First-principles data

We ran r2SCAN+rVV10//rev-vdW-DF2 on MoOF₄ on F-precovered Mo(110) (10.7 F/nm²) (1.12 nm² cell) (remark: the same calculation in rev-vdW-DF2 missed its lab check on clean surfaces; the layer rearranges into a higher form than its reference, and a lower one may exist; an adsorbed state may be short-lived; it may split as it lands; the layer has a lower arrangement that the search missed) and found that its coverage-induced change in adsorption energy from the clean surface (positive if weaker) is 1.20 eV. We ran rev-vdW-DF2 on Ru(cod)(CO)3 adsorbed on Ru(0001) precovered with 7.5 NH per nm² (1.59 nm² cell, cod: 1,5-cyclooctadiene) (remark: this method missed its lab check on clean surfaces; it may split as it lands; a ligand is bound by another atom than usual; the layer has a lower arrangement that the search missed) and found that its coverage-induced change in adsorption energy from the clean surface (positive if weaker) is 0.94 eV.